At the r²SCAN level, P_Si near the SiO$_2$/Si(001) interface (7.8 Å on the silicon side of interface no. 1) (remark: one site in one model; shallow levels aren't counted) shows a stable charge state throughout the Si band gap of 1 e.